| crystal | case | method | remark | oxygen-17 quadrupolar coupling C_Q [MHz] |
|---|---|---|---|---|
| amorphous In-Ga-O with In:Ga = 2:1 | O atom (bonded to 4 In at 2.13 to 2.24 Å), non-defective cell, melt-quench realization 7 | HSE06 on r²SCAN geometries | such values missed their lab check; a learned potential made the glass | -1.15 |